According to HSE06 (partly with r2SCAN force constants) + T-matrix, Ga incorporated on the C sublattice in 4H-silicon carbide (polytype 4H, C h-site, defect charge +1, spin 2S = 2) (remark: not checked against measurements; the defect's scattering is probably a little low; a charged defect's resonance can depend on the cell's size; leaves out scattering by the defect's spin or reorientation; from a small supercell, whose images affect the defect strongly) has a ν_res, lowest resonant scattering frequency of phonons, sharp or broad, from phase shifts of 4.1 THz.